Computed values

Crystal; System; Method; Remark; Result
short-circuited Re(0001)/Pca2_1-Hf0.5Zr0.5O2(111)/Re(0001) heterostructure; 6 cation planes thick, ordered alloy, hcp Re strained to fit the film, abrupt single-domain model, polarization counted from cubic fluorite, at the interface that the polarization points away from; r²SCAN+rVV10; not checked against measurements; "distance from the film's outermost cations to the electrode's first plane 2.96 Å; buckling of the electrode's first plane 0.22 Å; Bader charge of the nearer half of the electrode 1.58 e/nm²; mean Bader charge of the film's outermost O -1.26 e; greatest height of the film's O beyond its outermost cations 0.96 Å"
orthorhombic (Pca2_1) ZrO2(001) ferroelectric capacitor with Ti-terminated TiN(111) electrodes at zero bias; 8 cation planes thick, rock-salt TiN strained to fit the film, abrupt single-domain model, polarization counted from cubic fluorite, with 1 O removed for each outermost cation at its top interface, polarized away from the top interface, at the interface that the polarization points away from; r²SCAN+rVV10; not checked against measurements; "distance from the film's outermost cations to the electrode's first plane 2.70 Å; buckling of the electrode's first plane 0.03 Å; Bader charge of the nearer half of the electrode -0.45 e/nm²"
a shorted capacitor of wurtzite Al0.67Sc0.33N (0001) between Pt(111) electrodes; 8 cation planes thick, ordered alloy with zigzag chains of the rarer cation, fcc Pt strained to fit the film, abrupt single-domain model, with Hf in place of all the outermost cations at its top interface, polarized toward the top interface, at the interface that the polarization points toward; r²SCAN+rVV10; not checked against measurements; "distance from the film's outermost cations to the electrode's first plane 2.27 Å; buckling of the electrode's first plane 0.08 Å; Bader charge of the nearer half of the electrode -7.98 e/nm²; mean Bader charge of the film's outermost N -1.82 e; greatest height of the film's N beyond its outermost cations -0.86 Å"
wurtzite Zn0.67Mg0.33O(0001) thin-film capacitor with its top and bottom Cu(111) electrodes shorted together; film 8 cation planes thick, ordered alloy with zigzag chains of the rarer cation, fcc Cu electrodes strained to fit it, ideal sharp interfaces, uniformly polarized single domain, at the interface the polarization points away from; r²SCAN+rVV10; not checked against measurements; "distance from the film's outermost cations to the electrode's first plane 2.66 Å; buckling of the electrode's first plane 0.44 Å; Bader charge of the nearer half of the electrode 2.87 e/nm²; mean Bader charge of the film's outermost O -1.32 e; greatest height of the film's O beyond its outermost cations 0.71 Å"
a shorted capacitor of polar (Pca21) ZrO2 (001) between W(110) electrodes; 8 cation planes thick, bcc W strained to fit the film, abrupt single-domain model, polarization counted from cubic fluorite, with 1/2 O added and 1/2 H added for each outermost cation at its top interface, polarized toward the top interface, at the interface that the polarization points away from; r²SCAN+rVV10; not checked against measurements; "distance from the film's outermost cations to the electrode's first plane 2.77 Å; buckling of the electrode's first plane 0.25 Å; Bader charge of the nearer half of the electrode 3.05 e/nm²; mean Bader charge of the film's outermost O -1.26 e; greatest height of the film's O beyond its outermost cations 1.38 Å"
short-circuited Ru(0001)/Pca2_1-HfO2(111)/Ru(0001) heterostructure; 6 cation planes thick, hcp Ru strained to fit the film, abrupt single-domain model, polarization counted from cubic fluorite, with 1/2 O removed and 1/2 N added for each outermost cation at its top interface, polarized away from the top interface, at the interface that the polarization points away from; r²SCAN+rVV10; not checked against measurements; "distance from the film's outermost cations to the electrode's first plane 2.76 Å; buckling of the electrode's first plane 0.22 Å; Bader charge of the nearer half of the electrode 2.11 e/nm²; mean Bader charge of the film's outermost N -1.30 e; mean Bader charge of the film's outermost O -1.28 e; greatest height of the film's N beyond its outermost cations 1.44 Å"
short-circuited Ir/o-Hf0.5Zr0.5O2/Ir heterostructure (polar Pca2_1 phase, all layers (111)-oriented); 6 cation planes thick, ordered alloy, fcc Ir strained to fit the film, abrupt single-domain model, polarization counted from cubic fluorite, with 1/2 O removed and 1/2 N added for each outermost cation at its top interface, polarized toward the top interface, at the interface that the polarization points away from; r²SCAN+rVV10; not checked against measurements; "distance from the film's outermost cations to the electrode's first plane 2.95 Å; buckling of the electrode's first plane 0.14 Å; Bader charge of the nearer half of the electrode 0.58 e/nm²; mean Bader charge of the film's outermost O -1.22 e; greatest height of the film's O beyond its outermost cations 1.00 Å"